First-principles data

tetragonal intermetallic RhNi4 (I4/m, tetragonal), (101) face, 9.0 Å thick; DFT (r2SCAN); calculated band gap: 0.00 eV
LuScO2 (R-3m), (11-20) surface, 5.2 Å film; sX-LDA; calculated band gap: 0.00 eV
intermetallic TiAgIn, (11-20)-cut slab, t ≈ 9 Å, outermost Ag atoms replaced with Hg; PBEsol+DMFT; calculated band gap: 0.00 eV
tetragonal TiRb2Cl4Br2 (I4/mmm, tetragonal); hybrid DFT (HSE06); calculated band gap: 3.11 eV
tetragonal intermetallic MgTiTa (P4/nmm, tetragonal), (110) face, 4.6 Å thick; r2SCAN+SOC; calculated band gap: 0.00 eV
rhombohedral potassium rhodium selenide KRhSe2 (R3m, rhombohedral), (11-20) face, 5.7 Å thick; WC (remark: doubtful: the gap is so narrow that the bands may be crossed or inverted); calculated band gap: 0.11 eV
trigonal Zn2HgS2Se (P3m1, trigonal), (11-20) face, 9.9 Å thick; HISS+SOC; calculated band gap: 2.66 eV
monoclinic BiIr2SbSe2 (P21, monoclinic); rSCAN; calculated band gap: 0.97 eV
tetragonal intermetallic Mg2PdSn2 (I41/amd, tetragonal), (001) face, 4.9 Å thick; hybrid DFT (HSE06); calculated band gap: 0.00 eV
monoclinic plumbic oxide (C2/m, monoclinic), (110) face, 8.8 Å thick; TM; calculated band gap: 0.44 eV; vs lab value: bulk PbO2 (β, P42/mnm): optical gap 1.7 eV
hexagonal intermetallic Ta6FeAlGa (P-6, hexagonal); DFT (r2SCAN); calculated band gap: 0.00 eV
hexagonal caesium manganese bromide (P63/mmc, hexagonal), (10-10) face, 6.5 Å thick; HISS (remark: not the ground state); calculated band gap: 4.94 eV
tetragonal intermetallic Ta8Ni (I4/mmm, tetragonal), (100) face, 9.5 Å thick; hybrid DFT (HSE06); calculated band gap: 0.00 eV
alpha-yttrium sulfofluoride, (100) face, 14.9 Å thick; DFT (r2SCAN); calculated band gap: 2.11 eV
orthorhombic HgCd2Se2Te (Imm2, orthorhombic), (010) face, 11.1 Å thick; hybrid DFT (HSE06); calculated band gap: 1.49 eV
monoclinic BiSbWO6 (Cm, monoclinic); TASK; calculated band gap: 2.03 eV